{"formula": "LaAgMo2O8", "sg": "I-4", "xc": "r2SCAN meta-GGA", "density [g/cm³]": 5.63, "energy above competing phases [meV/atom]": -32, "cohesive energy [eV/atom]": 5.75}
{"formula": "Li2TlSb", "sg": "Fm-3m", "xc": "HSE06 hybrid DFT", "volume [Å³/atom]": 21.9}
{"formula": "K4BaV2S8", "sg": "#72", "xc": "r²SCAN+rVV10", "net magnetic moment [μB/atom]": 0.00}
{"formula": "Li2PdPt", "sg": "Imm2", "xc": "r2SCAN meta-GGA", "net magnetic moment [μB/atom]": 0.00}
{"formula": "BaPb2As2", "sg": "#166", "xc": "r²SCAN with spin-orbit coupling", "inversion energy by r2SCAN (negative if inverted) [eV]": -0.21}
{"formula": "Li2Nb4O11", "sg": "#161", "xc": "r2SCAN meta-GGA", "volume [Å³/atom]": 12.1}
{"formula": "SrRu2P2", "sg": "#139", "xc": "r²SCAN+rVV10", "formation energy [eV/atom]": -1.04}
{"formula": "MgBeCl4", "sg": "P-42c", "xc": "r²SCAN+rVV10", "volume [Å³/atom]": 23.4}